First-principles data

1. Pbcn GeO2 (110) slab model (α-PbO2 prototype, 8 cation layers, no substrate), bare slab, Miller indices for a 4.3 × 5.3 × 4.8 Å cell: r2SCAN+rVV10 (remark: not checked against measurements) cation Bader charge averaged over cation layer 1 on both sides (layer 1 = outermost) 2.52 e, cation Bader charge averaged over cation layer 2 on both sides (layer 1 = outermost) 2.59 e, cation Bader charge averaged over cation layer 3 on both sides (layer 1 = outermost) 2.59 e, cation Bader charge averaged over cation layer 4 on both sides (layer 1 = outermost) 2.59 e